Simulation summary

ordered Sb₂Se₂Te₀.₅S₀.₅ in #10 was studied in LDA (VWN) (remark: doubtful: the gap is so narrow that the bands may be crossed or inverted), where its computed VBM–CBM gap equals 0.0 eV.

Ta₂W₃V₄ in #164 was studied in r²SCAN, where its formation energy per atom equals 0.0 eV per atom.